Calculated properties

DFT (PBEsol) gives a (100) slab of RuCuAl4 in I422 (11.9-Å-thick slab) a DOS within ~0.2 eV of EF of 0.516 states/eV per atom.
hybrid DFT (HSE06) gives ZnO a computed smallest direct gap of 2.510 eV. Experimentally, it has a band gap of 3.37 eV (wurtzite, bulk).